r²SCAN predicts that MgRuIrSb (F-43m) has a distance between the nearest magnesium and iridium atoms of 2.72 Å and a distance between the nearest ruthenium and antimony atoms of 2.72 Å. r²SCAN predicts that BaSr2In2O6 (I4/mmm) has a distance between the nearest indium and oxygen atoms of 2.05 Å, a distance between the nearest strontium and oxygen atoms of 2.35 Å and a distance between the nearest barium and oxygen atoms of 2.77 Å. r²SCAN+rVV10 gives Nb2PTe2 (R-3m) a distance between the nearest niobium and phosphorus atoms of 2.46 Å and a distance between the nearest niobium and tellurium atoms of 2.87 Å. r²SCAN+rVV10 predicts that KNa2HfCl8 (P2/m) has a distance between the nearest hafnium and chlorine atoms of 2.45 Å, a closest Cl–Cl contact distance of 2.72 Å, a distance between the nearest sodium and chlorine atoms of 2.74 Å and a distance between the nearest potassium and chlorine atoms of 3.13 Å.